| crystal | system | functional | remark | isotropic ⁶⁷Zn hyperfine coupling a [MHz] | axial ⁶⁷Zn hyperfine coupling b (A∥ = a + 2b) [MHz] |
|---|---|---|---|---|---|
| zinc(II) oxide (ZnO) | tin-vacancy pair (Sn_Zn–V_Zn), charge +2, spin 1, about Cs symmetry, nucleus: Zn with 4 O at 1.94 to 2.01 Å, 2.01 Å from the atom with the most spin, mean of 2 alike | PBEsol on HSE06 geometries | the isotropic part lacks core polarization | -8.36 | -1.24 |